First-principles data

Compound  Symmetry  Case  Functional  Remark  Result
Sm(IO₃)₃·2H₂O(100) surface  P1̄, No. 2  terminated by a half layer of O over a half layer of O and O  r2SCAN+rVV10  -  outward relaxation of surface O atoms relative to the slab center 0.16 Å
B2 WMo  Pm-3m  (111) surface, ending in W over Mo  r2SCAN meta-GGA  -  electron work function 4.18 eV
Ba2TiS4  P21/m  (10-1) surface, ending in Ba over S  r2SCAN+rVV10  -  outward relaxation of surface Ba atoms relative to the slab center -0.15 Å
Tl₃VSe₄(110) surface  I4̄3m, No. 217  terminated by a half layer of Tl over Se, from the bulk band edges  r2SCAN+rVV10  -  electron affinity 3.62 eV
KHgSbS₃(111) surface  C2/c, No. 15  terminated by S over Hg, from the bulk band edges  HSE06 hybrid DFT  -  electron affinity 2.68 eV
SrPd₂Al₉(101) surface  I4₁/amd, No. 141  terminated by a half layer of Pd over 2 Al  r2SCAN meta-GGA  -  E_surf 0.90 J m-2
YWC₂  Pnma, No. 62  -  r2SCAN meta-GGA  -  volume 13.0 Å^3/atom
rutile tin dioxide  -  interstitial Ar (Arᵢ) diffusion, neutral charge state  CCSD(T) embedded in RPA+  this method missed its lab check  activation energy for migration along [0 0 1] 0.22 eV
La₃AlVS₇(112̄0) surface  P6₃, No. 173  terminated by La over LaS₂, from the bulk band edges  r2SCAN meta-GGA  -  electron affinity 1.61 eV
V₃C₂(011̄2) surface  R3̄c, No. 167  terminated by V over C  r2SCAN meta-GGA  -  outward relaxation of surface V atoms relative to the slab center -0.20 Å
ordered Ga₀.₅Al₀.₅Sb  R3m, No. 160  Mg dopant on an Al site, at the allowed chemical potentials that minimize its formation energy  r2SCAN+rVV10 with HSE06 band edges  -  defect formation enthalpy with the Fermi energy at midgap 0.40 eV
MgTa₂Ir₃Sb₃  Cc, No. 9  Sb vacancy, Wyck. 4a, frac. coords. 0.24 0.08 0.76  r2SCAN with HSE06 band edges  further charges may be stable  zero-phonon energy for hole capture at a centre of charge -2 0.97 eV; Franck-Condon shift dFC for capture of a hole by a center of charge -2 0.11 eV; average phonon energy for hole capture in charge state -2 16 meV; lower limit of the Huang-Rhys parameter for hole capture at q = -2 6.5; ΔEb (classical, nonradiative hole capture, q = -2) 1.72 eV; Eem (radiative h⁺ capture, initial charge -2) 0.86 eV
SCBO(101) surface  I4̄2m, No. 121  terminated by CuO₂ over O, from the bulk band edges  HSE06 hybrid DFT  -  ionization potential (IP) 6.32 eV
Th2Au  I4/mcm  (110) surface, ending in half a plane of Th over Th  r2SCAN meta-GGA  -  scalar surface stress ½ Tr f (positive if tensile) 0.7 N/m
GdBiO4  C2/c  (110) surface, ending in O over Bi, from the bulk band edges  r2SCAN meta-GGA  -  electron affinity 4.43 eV
calcium thiogallate  Fddd, No. 70  Ga antisite on the S site, Wyckoff site 32h, x = 0.0, y = 0.34, z = 0.5  HSE06 hybrid DFT  further charges may be stable  trap level Et − Ev (-2/-3) 3.88 eV; trap depth Ec − Et (-2/-3) 0.07 eV
TmPtSi(101) surface  Pnma, No. 62  terminated by Tm₂PtSi over Pt  r2SCAN meta-GGA  -  scalar surface stress ½ Tr f (positive if tensile) 0.7 N/m
Sr2GaTaO6  I4/m  (110) surface, ending in Sr2O2 over O and, on the other side, ending in O over GaTaO2  r2SCAN meta-GGA  -  surface energy averaged over both terminations 1.34 J m-2; occupied surface-state energy referenced to the valence band top 0.83 eV; mean tensile surface stress τ (in-plane average) 2.5 N/m
Ba₃Zr₂O₇  I4/mmm, No. 139  Zr antisite on the Ba site, at (0, 0, 0.19) on a 4e lattice site  DD-RSH-CAM  further charges may be stable  trap level Et − Ev (+2/+1) 5.09 eV; trap depth Ec − Et (+2/+1) 0.84 eV; trap level Et − Ev (+1/0) 5.29 eV; trap depth Ec − Et (+1/0) 0.64 eV
CaNiVO(PO₄)₂(100) surface  Pnma, No. 62  terminated by a half layer of O over P, Ca, O, O, a half layer of O and V, from the bulk band edges  r2SCAN+U  -  electron affinity 5.61 eV
SrCo₂Al₉(112̄0) surface  P6/mmm, No. 191  terminated by 2 Al over 2 Al and SrCo₂Al₃ and, on the other side, terminated by 2 Al over SrCo₂Al₃  r2SCAN meta-GGA  -  surface energy averaged over both terminations 1.55 J m-2; mean tensile surface stress τ (in-plane average) 0.6 N/m
Sr3Ga2As4  C2/c  (110) surface, ending in As over Ga, from the bulk band edges  HSE06 hybrid DFT  -  electron affinity 2.39 eV
YPtIn(101̄0) surface  P6̄2m, No. 189  terminated by Y over Pt  r2SCAN meta-GGA  -  E_surf 1.43 J m-2
Mg₂SiSe₄  Pnma, No. 62  Mg antisite on the Si site  r2SCAN with HSE06 band edges  -  number of unpaired electrons (q = +2) 0.00; number of unpaired electrons (q = 0) 0.00; number of unpaired electrons (q = -1) 1; number of unpaired electrons (q = -2) 0.00